First-principles data

phosphorus at a Σ13 (431)[-111] symmetrical tilt grain boundary in body-centered cubic molybdenum (0.99 solute atoms/nm²) was studied in r2SCAN (remark: this method missed its lab check), where its strongest-binding-site segregation energy, relative to the most stable site in bulk Mo (negative if bound) equals -1.50 eV.